Calculated properties

- PdC (palladium monocarbide) in Cmmm: r2SCAN+rVV10 average volume per atom 15.4 A^3/atom
- Fe<sub>2</sub>O<sub>4</sub>Zr in I-4: DFT-r2SCAN K<sub>0</sub> 195 GPa
- MoO<sub>6</sub>YZn<sub>2</sub> in P-1: DFT-r2SCAN mass per unit volume 5.62 g cm⁻³, formation energy with respect to competing phases 100 meV/atom, atomisation energy per atom 5.30 eV atom⁻¹
- P2S7 in P-1: DFT-HSE06 calculated E<sub>g</sub> (direct) 2.83 eV
- AsSSc(100) in Pnma: DFT-r2SCAN specific surface energy 0.60 J m-2
- Al<sub>3</sub>As<sub>4</sub>In in P-43m: a photovoltaic cell's simulation (drift-diffusion, with HSE06's gap and AMSET on r2SCAN's bands) power conversion efficiency under lamp illumination 15.4 %, fill factor (FF) under the lamp 81 %, short-circuit photocurrent normalised to incident optical power from the lamp 179 mA/W, open-circuit voltage under lamp illumination 1.05 V
- Rb4Ti2NH2OF15 in P1: G0W0 from r2SCAN minimum direct G0W0 band gap (r2SCAN starting point) 8.05 eV, difference between the direct and fundamental band gaps (G0W0 from r2SCAN) 0.00 eV
- Na3BO3 in P63/m: DFT-r2SCAN formation energy per atom -2.11 eV atom⁻¹
- Co<sub>3</sub>F<sub>12</sub>Ni in C2/c: r2SCAN+U average volume per atom 11.6 A^3/atom
- Ga4O3 in C2/c: DFT-r2SCAN mass per unit volume 5.14 g cm⁻³, formation energy with respect to competing phases 23 meV/atom, atomisation energy per atom 4.33 eV atom⁻¹, DOS at the Fermi level 0.05 per eV per atom
- MoO<sub>6</sub>PdRu in P1: DFT-r2SCAN (remark: the magnetic order is undecided) largest atom-resolved magnetic moment 0.91 μ_B, abs((N_↑ − N_↓)/(N_↑ + N_↓)) at E<sub>F</sub> 8 %
- MoNi<sub>2</sub>S<sub>5</sub> in P3m1: r2SCAN+rVV10 total magnetic moment per atom 0.02 μB/atom